DFT results

crystal & space group & case & functional & remark & result & experimental value \\
\hline
ScGaO3 & Pnma & - & DFT (LDA) & doubtful: it includes the strain energy of another functional's geometry & E$_{f}$ -2.99 eV atom⁻¹ & - \\
AuAg$_{3}$ & - & (0001)-oriented film, roughly 10 Å in thickness, outermost Ag sites occupied by Mg & DFT-PBEsol & - & electron work function 4.23 eV & - \\
CdHgZn$_{4}$Te$_{6}$ & P3m1 & neutral Hg-on-Te antisite defect (site 1 of 6), 36-atom supercell & DFT-PBE & - & average nearest-neighbor outward relaxation at the defect site 0.089 angstrom; maximum change in position of a host atom 0.279 angstrom & - \\
SnSi$_{2}$CGe$_{2}$ (010) surface & Imm2 & film thickness 3.8 Å & vdW-DF-cx & doubtful: it includes the strain energy of another functional's geometry & surface energy σ 0.91 J/m2 & - \\
ilmenite TiFeO$_{3}$ (0001) surface & - & film thickness 9.2 Å & PET-OMat-S (machine-learned potential) & - & surface energy σ 0.65 J/m2 & - \\
W$_{2}$MoSi$_{6}$ & C222 & Nb incorporated on the Mo sublattice, site fraction 1/4 & DFT-r2SCAN & - & unit-cell parameter a 4.608 angstrom; cell parameter along the b axis 7.973 angstrom; c 6.578 angstrom; mean dopant-site bond length (CN = 10) 2.631 angstrom; change in cell volume per atom 0.643 % & - \\
SnSb$_{2}$Te$_{4}$ & R-3m & free-standing 2D crystal, thickness of 2 layers & LDA (VWN) & - & calculated lowest direct bandgap 0.327 eV & - \\
Na$_{2}$HF & P4/mmm & - & PET-MAD-S 1.6 (machine-learned potential) & - & Voigt–Reuss–Hill shear modulus 28.36 GPa; polycrystalline Young's modulus (Hill) 66.69 GPa; formation energy referenced to the Fm-3m phases of NaF and NaH -10.49 meV atom⁻¹; Hill-averaged Poisson ratio 0.176; polycrystalline longitudinal sound velocity 5.755 km s⁻¹; polycrystalline shear wave velocity 3.608 km s⁻¹ & - \\
ordered Hg$_{0.5}$Zn$_{0.5}$Se (11-20) surface & R3m & film thickness 10.4 Å & DFT-PBEsol & - & CBM depth below vacuum 4.60 eV & - \\
C49 HfSi$_{2}$ (110) surface & - & film thickness 7.1 Å & DFT-r2SCAN & doubtful: it includes the strain energy of another functional's geometry & surface energy σ 1.98 J/m2 & - \\
YGaAl$_{2}$N$_{4}$ & P3m1 & - & HSEsol & - & calculated maximum gap around the Fermi energy 3.169 eV; calculated HOMO-LUMO gap 3.169 eV & - \\
ordered Hf$_{0.25}$Ti$_{0.75}$ (0001) surface & P6$_{3}$/mmc & film thickness 4.7 Å & DFT-r2SCAN & - & nearest-neighbor distance averaged over all atoms 2.684 angstrom; film thickness measured between the outermost atomic centers 2.867 angstrom; smallest interatomic separation 2.621 angstrom & - \\
FeCoNi & P3m1 & - & SevenNet-0 (machine-learned potential) & - & E$_{f}$ 0.07 eV atom⁻¹ & - \\
WO$_{3}$ & P4/mmm & neutral W self-interstitial, -1% biaxial (001) strain, 32-atom supercell, W-rich conditions & DFT-r2SCAN & doubtful: it includes the strain energy of another functional's geometry & E$_{f}$ 2.82 eV & - \\
Ga3Al5N8 & P3m1 & Pb substituting for Ga (site 2 of 3), 11.1% Pb & DFT-PBEsol & - & unit-cell parameter a 3.160 angstrom; c 20.47 angstrom; mean dopant-site bond length (CN = 4) 2.246 angstrom; change in cell volume per atom 2.420 % & - \\
CdSn$_{5}$O$_{6}$ & Pmm2 & S incorporated on the O sublattice (site 1 of 4), site fraction 1/12 & DFT (LDA) & - & DOS within ~0.4 eV of E$_{F}$ 0.119 states/eV per atom & - \\
SnGeSeTe & P4mm & (110) surface, 11.8 Å film & TPSS & - & ionisation energy 4.30 eV & - \\
wolframite-type InTaO$_{4}$ (010) surface & - & film thickness 11.6 Å & DFT-PBEsol & - & CBM depth below vacuum 3.91 eV & - \\
Si3CSn2 & Imm2 & (100) surface, 11.2 Å film & AM05 & - & ionisation energy 4.49 eV & - \\
D019 Mg$_{0.25}$Cd$_{0.75}$ (0001) surface & - & film thickness 7.5 Å & DFT (LDA) & - & electron work function 4.25 eV & - \\
TaNbCN & Pm & O incorporated on the C sublattice (next to 2 Nb and 4 Ta), 25% O substitution & AM05 & - & DOS within ~0.4 eV of E$_{F}$ 0.348 states/eV per atom & - \\
CsCl-type IrAl & - & - & TPSS & doubtful & DOS within ~0.4 eV of E$_{F}$ 0.255 states/eV per atom & - \\
wurtzite AlAs & P6$_{3}$mc & neutral vacancy on the As sublattice, 72-atom supercell & DFT-PBE & doubtful: the moment doesn't fit the electron count, so bands are partly filled on this k-mesh & net spin magnetic moment per cell 0.503 Bohr magnetons; maximum local spin moment 0.026 Bohr magnetons & - \\
Au & Fm-3m & (111) surface, 21.2 Å film & r²SCAN+D3(BJ) & - & electron work function 5.16 eV & work function = 5.3 eV (single crystal, (111) face) \\